Calculated properties

## methylated amorphous SiO2 (a model of SiOCH), with 2.8 Si-CH3 and 1.4 OH per nm², tricarbonyl(2,3-dimethylbutadiene)ruthenium adsorbed, 1.45 nm² cell
rev-vdW-DF2//r2SCAN+rVV10 results
remark: not checked against measurements; one patch of a glass that a learned potential made; the slab may have a lower form
molecular ΔE_ads (negative for binding): -0.59 eV